Computed values

We ran hybrid DFT (HSE06) on interstitial Ar in HfZrO4 (space group P21) (an ordered alloy) (remark: this charge state isn't settled) and found that its d$_{NN}$(Ar–Hf) at q = +4 is 2.46 angstrom, its d$_{NN}$(Ar–O) at q = 0 is 2.41 angstrom, its d$_{NN}$(Ar–O) at q = -2 is 2.40 angstrom and its d$_{NN}$(Ar–O) at q = -4 is 2.41 angstrom.